Calculated properties

- K2BaP2O7 (space group R32): DFT-r2SCAN computed Eg^dir 5.25 eV
- Co3Ir2 (space group R-3m): DFT-r2SCAN average Bader volume per Co atom 10.7 Å³, average Bader volume per Ir atom 15.3 Å³